Crystal & System & Theory & Remark & Result \\
\hline
c-indium(III) oxide & Nᵢ center, total magnetic moment 0 μB for q = +3 and 1 μB for q = +2 & HISS & one vibration describes it poorly; such values missed their lab check & Huang Rhys factor (charge +3, from the geometry of charge +2) 50; effective phonon energy (charge +3, along the +3/+2 configuration coordinate) 28 meV; Huang Rhys factor (charge +2, from the geometry of charge +3) 36; effective phonon energy (charge +2, along the +3/+2 configuration coordinate) 43 meV \\
GaN(0001) with F:Ga(top) = 3:4 & ligand transfer F* + SiHCl(CH3)2 → Cl* + SiHF(CH3)2, which hands Cl to a top Ga atom (originally bonded to 3 N and 3 F), 1.40 nm² slab cell & ωB97M-V//r²SCAN+rVV10 & not checked against measurements; other bonds change too; the polar slab has an unscreened field & reaction energy (from the most strongly bound state found to the separated products) 1.45 eV \\
bilayer of PtSSe (S-Pt-Se from the bottom) on PtSSe (Se-Pt-S from the bottom) midway between AcB CbA and AcB AcB stacking & anion positions in capital letters, lowest atomic plane first & HSE06-D3(BJ) on r²SCAN+rVV10 geometries & not checked against measurements; sensitive to the layer spacing, which this method didn't relax & energy relative to AcB CbA stacking 2.65 meV per unit cell \\
amorphous Ta₂O₅ with a surface OH density of 4.7 nm⁻² & O atom (bonded to H and C, and to Ta of the surface) of intact adsorbed EtOH, surface coverage 0.79 nm⁻² & r²SCAN on r²SCAN+rVV10 geometries & one small patch, and a learned potential made the glass; the surface is metastable, as it has a lower form & Bader charge of O (ground state) -1.20 e; Bader charge of O (with the core hole, counting its charge) -0.74 e; adsorbate's gain of Bader electrons with the core hole (which overstates the charge transfer) 0.18 \\